* C11H9N3O2S (#4): r²SCAN+rVV10 band gap pressure coefficient -93.6 meV/GPa, computed ∂E_g/∂(ln V) 1.09 eV, computed a_V (lowest direct gap) 1.14 eV, incompressibility K 11.6 GPa